Calculated properties

With optB88-vdW, we obtain for carbon diselenide (CSe2) (space group No. 205) a ΔHf of 0.7 eV/atom.
With LAK, we obtain for Mg4Pt2GaSn (space group P-6m2) (remark: doubtful: it includes the strain energy of another functional's geometry) a ΔHf of -0.6 eV/atom.
Calculations on In2GaAl2As5 (space group No. 119) with LDA (remark: doubtful: it includes the strain energy of another functional's geometry) yield a ΔHf of -0.3 eV/atom.
With optB88-vdW, we obtain for Hf2CoCu3Al2 (space group No. 156) (remark: doubtful: it includes the strain energy of another functional's geometry) a ΔHf of -0.4 eV/atom.
With optB88-vdW, we obtain for V2CrIr9 (space group No. 123) (remark: doubtful: it includes the strain energy of another functional's geometry) a ΔHf of -0.4 eV/atom.
With PBEsol, we obtain for LaAlH6 (space group R-3m) a ΔHf of -0.3 eV/atom.
Calculations on V2W5 (space group C2/m) with MACE-MPA-0 (machine-learned potential) yield a ΔHf of -0.1 eV/atom.
With PET-MAD-S 1.6 (machine-learned potential), we obtain for La2HfRh4Sn3 (space group No. 115) a ΔHf of -0.8 eV/atom.